Simulation summary

## Mo$_3$Si in Pm-3n, No. 223, Re at an interstitial site
r²SCAN results
remark: not checked against measurements; it pushes an atom of Si off its site
solution energy of Re relative to bulk Re: 7.36 eV

## Ti$_2$AlN in P6$_3$/mmc, No. 194, C bound to the Ti vacancy, 3 Al and 3 Ti around C, counting the energy to form the vacancy, diamond as the C source, removed Ti placed in a pure Ti reservoir
r²SCAN results
remark: not checked against measurements; a site further from the vacancy may bind it more
heat of solution without zero-point correction: 4.67 eV

## an extra Mo atom in amorphous As2Se3, charge +4, Fermi level at mid-gap, mean over cells' lowest sites
PBEsol on r2SCAN geometries results
remark: not checked against measurements; a learned potential made the glass; the guest binds to a flaw of the glass in some cells
solution energy relative to bulk Mo: 1.90 eV
solution energy referenced to the isolated Mo atom: -5.22 eV

## RuTi in Pm-3m, No. 221, In at the Ti position, chemical-potential range limited by precipitation of the pure elements or by vacancies forming spontaneously, without other compounds as competing phases
RPBE on r2SCAN geometries results
remark: not checked against measurements
In impurity formation energy in the Ru-rich limit, referenced to bulk In: -0.10 eV
In impurity formation energy in the Ti-rich limit, referenced to bulk In: 1.38 eV

## Ni2Al3 in P-3m1, Ru on Ni's site, rich limits set by the pure elements or spontaneous vacancies, ignoring other compounds
RPBE on r2SCAN geometries results
remark: not checked against measurements
Ru impurity formation energy in the Ni-rich limit, referenced to bulk Ru: 0.45 eV
Ru impurity formation energy in the Al-rich limit, referenced to bulk Ru: -1.03 eV

## PtAl$_2$ in Fm-3m, No. 225, Rh at the Al position
PBEsol on r2SCAN geometries results
remark: not checked against measurements
dissolution energy of Rh with elemental bulk Rh and Al as reference states: 1.37 eV

## Bi atom dissolved interstitially in amorphous Ti$_{37}$Al$_{27}$C$_{36}$, seeded in the largest open-volume sites and relaxed, site-averaged
RPBE on r2SCAN geometries results
remark: not checked against measurements; a learned potential made the glass; an estimate, as the glass settled further at some sites
solution energy relative to bulk Bi: 2.02 eV

## isolated Co atom dissolved in a-SiOₓ of composition x = 1.5, q = -1 e, Fermi level in mid-gap, arithmetic mean over the global-minimum sites of the cells
r2SCAN+rVV10 on r2SCAN geometries results
remark: not checked against measurements; the glass is a bond-switching model
solution energy relative to bulk Co: 2.44 eV
solution energy referenced to the isolated Co atom: -2.45 eV

## Ni$_3$Si in Pm-3m, No. 221, S bound to the Si vacancy, S neighboring 12 Ni, incl. Si vacancy formation, μ_S from H$_2$S with H$_2$ as product, μ_Si from pure Si
RPBE on rescaled r2SCAN geometries results
remark: not checked against measurements
heat of solution without zero-point correction: 2.80 eV
impurity solution energy after r2SCAN zero-point correction: 2.69 eV

## borosilicate glass with four B to 15 Si (modelled as Si30B8O72), one NH3 molecule, at one cell's lowest site, centred 2.13 Å from the nearest atom of the undisturbed glass, closest contact N to B 1.66 Å
r2SCAN+rVV10 results
remark: not checked against measurements; the glass is a bond-switching model
binding energy of the dissolved species in the host (free gas as zero, negative if bound): -1.05 eV
zero-point vibrational energy (ZPVE) correction to the solution energy: 0.18 eV

## Ga atom dissolved interstitially in amorphous TiO$_2$, q = +3 e, Fermi level in mid-gap, arithmetic mean over the global-minimum sites of the cells
r2SCAN+rVV10 on r2SCAN geometries results
remark: not checked against measurements; a learned potential made the glass
solution energy relative to bulk Ga: -3.88 eV
solution energy referenced to the isolated Ga atom: -6.91 eV

## Ti5Si3 in P63/mcm, interstitial C, most stable site, C next to 6 Ti, C taken from CH4 with release of H2
r2SCAN+rVV10 on rescaled r2SCAN geometries results
remark: not checked against measurements
heat of solution without zero-point correction: -0.84 eV
impurity solution energy after r2SCAN zero-point correction: -1.41 eV